Computed values

180° domain wall on the (31-40) plane in wurtzite SiC, at +4% biaxial strain transverse to the polar axis, IDB* domain wall, kink-to-kink distance 3½ cells, step carried by the kinks already present by HSE06 on r²SCAN+rVV10 geometries (remark: not checked against measurements) -> E_DW 430 mJ/m², domain-wall migration barrier per unit area 244.1 mJ/m²
Be-doped, O-deficient tetragonal Hf0.5Zr0.5O2 (P42/nmc) with Be on 6.25% of cation sites and compensating vacancies on 3.12% of O sites, zero pressure, one Hf15Zr15Be2O62 SQS by r²SCAN+rVV10 (remark: this method missed its lab check; functionals disagree widely) -> mean strain-clamped static permittivity, electronic plus ionic 36.9, smallest principal value of ε_r^S (static) 19.2, intermediate principal value of the clamped static dielectric tensor 43.7, highest principal static k value at fixed strain 47.7
BF2(ads) → BF(ads) + F(ads) on the Mo(111) surface by harmonic transition-state theory on RPBE//rev-vdW-DF2 -> base-10 logarithm of the forward reaction rate constant in s⁻¹ at 200 °C 8.1, base-10 logarithm of the forward reaction rate constant in s⁻¹ at 300 °C 8.9, base-10 logarithm of the forward reaction rate constant in s⁻¹ at 400 °C 9.6, lg(k_rev/s⁻¹) at 300 °C, site-normalised, unit coverages 3.1
copper (100) surface, bare before adsorption, with 15.8 × 10¹⁴ O atoms/cm² adsorbed, 1.01 nm^2 surface supercell by r²SCAN+rVV10 (remark: a rebuilt layer, which a real surface needn't reach; from a provisional projection; r2SCAN+rVV10's magnetism here may be an artefact) -> mean ICOHP in the starting surface of the copper–copper back bonds that remain intact, surface Cu subsequently bonded to 2 added O -0.87 eV, final-state average ICOHP of the unbroken back bonds to Cu of surface Cu atoms having 2 added O neighbours -0.62 eV